{"compound": "Hf2TiN3", "space_group": "C2/m", "system": "under uniaxial strain of -1% in the [001] direction", "method": "WC", "density of states within about 0.4 eV of the Fermi level [states/eV per atom]": 0.337, "energy relative to the unstrained cell [meV/atom]": 1.284, "uniaxial stress, positive in tension [GPa]": -3.980}
{"compound": "ordered MoSi0.5Ge1.5", "space_group": "Pm", "system": "at 10 GPa", "method": "DFT-r2SCAN", "density of states within about 0.4 eV of the Fermi level [states/eV per atom]": 0.106}
{"compound": "ZrNbMoN3", "space_group": "P2_1/m", "system": "under uniaxial strain of -1% in the [001] direction", "method": "DFT-PBE", "density of states within about 0.4 eV of the Fermi level [states/eV per atom]": 0.204}
{"compound": "CsOs2O6", "space_group": "Fd-3m", "system": "at 9 GPa", "method": "r2SCAN+D3(BJ)+SOC", "density of states within about 0.4 eV of the Fermi level [states/eV per atom]": 0.531}
{"compound": "LiPbTiH6", "space_group": "P4_2/mmc", "method": "rSCAN", "density of states within about 0.4 eV of the Fermi level [states/eV per atom]": 0.257}
{"compound": "BaHfNi4Al6", "space_group": "P6/mmm", "system": "+2.4% biaxial strain in the (0001) plane", "method": "DFT-PBE", "density of states within about 0.4 eV of the Fermi level [states/eV per atom]": 0.641}
{"compound": "HfZrNb2O8", "space_group": "P2/m", "method": "BLYP", "density of states within about 0.4 eV of the Fermi level [states/eV per atom]": 0.640}
{"compound": "L11 PtPd", "space_group": "R-3m", "method": "DFT-PBEsol", "remark": "doubtful", "density of states within about 0.4 eV of the Fermi level [states/eV per atom]": 1.599}
{"compound": "MoZr2TiSi8", "space_group": "Amm2", "method": "DFT-r2SCAN", "density of states within about 0.4 eV of the Fermi level [states/eV per atom]": 0.415}
{"compound": "RuFe2Pd", "space_group": "P4/mmm", "method": "r2SCAN+rVV10", "remark": "doubtful", "density of states within about 0.4 eV of the Fermi level [states/eV per atom]": 0.737, "largest spin moment on one atom [μB]": 3.368}
{"compound": "GeSi9C4", "space_group": "Cm", "method": "AM05", "density of states within about 0.4 eV of the Fermi level [states/eV per atom]": 0.113}
{"compound": "AlBN2", "space_group": "P3m1", "method": "r2SCAN+D4", "remark": "doubtful", "density of states within about 0.4 eV of the Fermi level [states/eV per atom]": 0.230}
{"compound": "SnGeSe4", "space_group": "P21/c", "method": "DFT-r2SCAN", "remark": "doubtful", "density of states within about 0.4 eV of the Fermi level [states/eV per atom]": 0.195}
{"compound": "LiMn3Fe2O8", "space_group": "R3m", "system": "at 6 GPa", "method": "revTPSS", "density of states within about 0.4 eV of the Fermi level [states/eV per atom]": 0.450, "spin polarisation near the Fermi level [%]": -97.54, "largest spin moment on one atom [μB]": 3.507}
{"compound": "ZnAl2P2I2", "space_group": "R3m", "system": "at 1 GPa", "method": "rVV10", "density of states within about 0.4 eV of the Fermi level [states/eV per atom]": 0.340}
{"compound": "HfCo6Ge6", "space_group": "P6/mmm", "system": "+1% uniaxial strain along [11-20]", "method": "DFT-PBEsol", "density of states within about 0.4 eV of the Fermi level [states/eV per atom]": 0.706, "energy relative to the unstrained cell [meV/atom]": 1.065, "uniaxial stress, positive in tension [GPa]": 2.709}